Calculated properties

Q: What does r²SCAN0 give for MnYCsBr6 in P312?
A: The calculated maximum bandgap in the neighbourhood of the Fermi energy is 5.969 eV, the calculated occupied-unoccupied gap is 5.969 eV and the max. atomic spin moment ms is 4.610 μB.